First-principles data

We ran DFT-HSE06 on Sn₂Pd₂Nd (I4/mmm, #139) (uniaxial [100] strain of -1%) (remark: doubtful) and found that its D(E) averaged from about 0.2 eV below to about 0.2 eV above E_F is 0.436 states/eV per atom and its spin polarisation of the electronic states near the Fermi level is -5.51 %.
When Au₂PtSc (P4/mmm, #123) (using the ScPtPd₂ cell parameters) is calculated with MN12-SX, the D(E) averaged from about 0.2 eV below to about 0.2 eV above E_F is 0.476 states/eV per atom and the average Fermi velocity is 4.852 10⁵ m/s.
We ran rVV10 on TaMnSe₃ (P2₁/m, #11) (pressurized to 1 GPa) and found that its D(E) averaged from about 0.2 eV below to about 0.2 eV above E_F is 0.533 states/eV per atom and its maximum local spin moment is 3.136 μB.
We ran DFT-PBEsol on ordered Pd₂AgZn₀.₅Cd₀.₅ (P4/mmm, #123) and found that its D(E) averaged from about 0.2 eV below to about 0.2 eV above E_F is 0.263 states/eV per atom.